Calculations on the gas-phase reaction MoCl5 + SiH4 → MoHCl4 + SiH3Cl with transition-state theory on ωB97M-V//PBE0-D3(BJ) (remark: not checked against measurements) yield a log10 of the reaction frequency per molecule (s⁻¹) in 100 Pa of co-reactant at 200 °C of -3.2, a log10 of the reaction frequency per molecule (s⁻¹) in 100 Pa of co-reactant at 300 °C of -2.1 and a log10 of the reaction frequency per molecule (s⁻¹) in 100 Pa of co-reactant at 400 °C of -1.4.

Calculations on the gas-phase reaction MgH2 + NH3 → MgH(NH2) + H2 with transition-state theory on ωB97M(2)//PBE0-D3(BJ) (remark: not checked against measurements; the barrier from the reactants' complex may be much higher) yield a log10 of the reaction frequency per molecule (s⁻¹) in 100 Pa of co-reactant at 200 °C of 2.1, a log10 of the reaction frequency per molecule (s⁻¹) in 100 Pa of co-reactant at 300 °C of 2.5 and a log10 of the reaction frequency per molecule (s⁻¹) in 100 Pa of co-reactant at 400 °C of 2.8.